Computed values

At the r²SCAN+rVV10 level, the reaction Si-C + H2O → Si-OH + H-C of one molecule with one Si-C bond in amorphous Si46N32C26H28 (SiCN:H, [H] = 21 at.%) (for one 1.91 Å Si–C bond selected for low product energy, attacked Si coordinated by 2 N and 2 C, leaving C by 1 H and 3 Si, at 84°, 114° and 122° to the breaking bond) (remark: not checked against measurements; the glass is a bond-switching model; this glass's gap and easiest reactions may be those of defects) shows a pre-reaction complex (PRC) formation energy from the free gas molecule and the empty glass host of -0.70 eV.
At the ωB97M-V//r²SCAN+rVV10 level, Mo(CO)6 on a suspended single layer of MoS2 (molecular adsorbate, areal density 0.72 nm⁻²) (remark: not checked against measurements) shows an E_ads (negative for stable adsorption) of -0.44 eV.
At the RPBE level, Ni-doped Σ7 (21-30)[0001] symmetric tilt grain boundary of hcp Ru (solute coverage of one atom per 0.61 nm²) (remark: only its sign in r2SCAN was checked against measurements; the host has moments that may be an artifact) shows a Rice-Wang embrittlement energy per solute atom, signed negative for embrittlers and positive for cohesion enhancers, solute not redistributed after cleavage of -0.22 eV.
At the HSE06 on r²SCAN geometries level, an O atom (bonded to 3 In and 1 Zn; 3.67 Å from the defect) at interstitial H (charge -1; as H on metal; nearest metals Zn at 1.7 Å, In at 1.8 Å, Zn at 2.9 Å, Ga at 3.2 Å and In at 3.4 Å) in amorphous InGaZnO4 (cooled at 270 K/ps) (remark: such values missed their lab check; a learned potential made the glass; usually not the lowest form at this charge; includes a lasting rearrangement of the glass) shows a ¹⁷O QCC (C_Q) of -1.93 MHz.
According to HSE, a nitrogen self-interstitial (N_i) in aluminium nitride (AlN) (lowest-energy configuration for each charge state) (remark: not checked against measurements) has a hydrostatic strain-induced shift in formation energy for charge state q = -1 at ΔV/V = -1.5%, with EF at the valence band maximum of 202 meV, a hydrostatic strain-induced shift in formation energy for charge state q = -1 at ΔV/V = +1.5%, with EF at the valence band maximum of -198 meV, a ΔE_form (-2% biaxial strain, (001) plane, q = -1, EF at VBM) of 604 meV, a ΔE_form (+2% biaxial strain, (001) plane, q = -1, EF at VBM) of -677 meV, a formation energy at -1% strain under [100] uniaxial stress relative to the unstrained crystal, charge state -1, energetically most favourable orientation, Fermi level at the valence band maximum of 47 meV and a formation energy at +1% strain under [100] uniaxial stress relative to the unstrained crystal, charge state -1, energetically most favourable orientation, Fermi level at the valence band maximum of -156 meV.
At the optB88-vdW//rev-vdW-DF2 level, the reaction CH3NH2* → CH2NH2* + H* on Ni/Si-terminated NiSi(111) (remark: the same calculation in rev-vdW-DF2 missed its lab check; a much lower path may exist) shows an activation energy from the adsorbed reactant of 1.71 eV and a transition-state energy referenced to the vapor-phase reactant of 0.26 eV.
According to CCSD(T)//ωB97X-D3(BJ), the homogeneous gas-phase protolytic reaction between NbBr5 and HCl producing NbBr4Cl and HBr (remark: the same calculation in ωB97M-V missed its lab check on transition metals' reaction enthalpies) has an enthalpy change of the reaction at 298 K of 2.6 kJ/mol.
At the DLPNO-CCSD(T)/CBS//B3LYP-D4 plus ωB97M-V/SMD solvation with no outer waters and a literature proton hydration energy level, the solution-phase equilibrium [MoF6(OH)]⁻ ⇄ [MoOF6]²⁻ + H⁺ (solvent: water) (remark: the same calculation in ωB97M-V/SMD missed its lab check; the method's mean absolute error on like measurements is 4.4 log units) shows a negative base-10 logarithm of the acid dissociation constant at 25 °C of -18.1.
According to rev-vdW-DF2, an ordered monolayer of the aminosilane C10H17NSi (O-H* + R-SiMe2(NMe2) → O-SiMe2R* + HNMe2, R = phenyl) on SiO2(101) (α-cristobalite, 4.9 single Si-OH/nm²) (packing density 2.45 molecules/nm², 2 per supercell) (remark: this kind of calculation missed its lab check) has a monolayer thickness (top atom of the uncoated surface to top atom of the molecules, excluding H) of 4.8 Å.
According to r²SCAN+rVV10, the polar Pca2₁ phase of Hf0.5Zr0.5O2 with 6.25 cat.% La and 6.25 cat.% P (relaxed lattice parameters and positions (zero stress), one Hf14Zr14La2P2O64 SQS, no configurational averaging) (remark: the polar phase is strongly distorted; a more distorted form of the stress-free polar phase is lower) has a Q_Bader(La), mean of 2.16 e, a Q_Bader(Hf), mean of 2.72 e, a Q_Bader(Zr), mean of 2.69 e, a Q_Bader(P), mean of 3.81 e and a Q_Bader(O), mean of -1.37 e.
At the PBE0-D3(BJ) on r²SCAN+rVV10 geometries level, one CO2 molecule in organosilicate glass (SiCOH) with CH3/Si = 2/3 (Si27C18O45H54 model) (deepest energy well in a single cell, centered 2.52 Å from the closest atom of the undisturbed matrix, with a closest contact of 2.55 Å between O and H) (remark: not checked against measurements; the glass is a bond-switching model) shows a binding energy of the dissolved species in the host (free gas as zero, negative if bound) of -0.30 eV.
At the HSE level, O2 on Se's site in free-standing monolayer InSe (remark: such values missed their lab check) shows an E(0/-2) - E_VBM of 2.57 eV, an E_CBM - E(0/-2) of -0.30 eV and an ε(0/-2) vs. vacuum of -3.86 eV.
At the transition-state theory on optB88-vdW//r²SCAN+rVV10 level, the reaction [C4H9O3P]H* + MoCl5 → [C4H9O3P]MoCl4* + HCl at a full inhibitor layer of butylphosphonic acid (bound by BuPO3H2 → PC4H10O3* + ½ H2; 5.4 per nm²) on bare Cu(111) (1.48 nm² cell, gas at 10 Pa) (remark: not checked against measurements; from a constrained structure, not a true saddle; with estimated vibrations) shows a log10 of the fraction of impinging molecules that react at 400 °C of -25.9.
According to ωB97M-V//ωB97X-D3(BJ), the gas-phase unimolecular decomposition of the CF3OH cation to CF3O + H⁺ (parent molecule: trifluoromethanol) (remark: not checked against measurements) has a fragmentation energy at 0 K of 5.63 eV.
At the ωB97M-V//r²SCAN+rVV10 level, the reaction Mo(C6H6)* + H2 → MoH(C6H6)* + H* (with that H on an atom that held the fragment, with further changes of bonds) on amorphous Si3N4 with 4.3 NH2 and 4.3 NH per nm², carrying the product of Mo(C6H6)2 → Mo(C6H6)* + C6H6 (1.16 nm² supercell) (remark: not checked against measurements; a lower path may exist; its edge-sharing tetrahedra may be unusually reactive; one patch of a glass that a learned potential made; the precursor's own reaction is doubtful; the slab has a lower form) shows a transition-state level, with the zero of energy at the separated reactants of 1.60 eV.
According to LDA, hexagonal wurtzite Al0.67Sc0.33N having Mg on 6.25% of its cation sites and compensating vacancies on 2.08% of its N sites (stress-free, single Al29Sc16Mg3N47 special quasirandom structure, collective polarization reversal through the hexagonal-BN-like intermediate) (remark: the same calculation in r2SCAN+rVV10 missed its lab check; real films switch at far lower fields) has an intrinsic coercive field from the maximum slope of the switching path, forward of 6.7 MV/cm and an intrinsic coercive field for backward switching, from the steepest slope of the energy path of 5.7 MV/cm.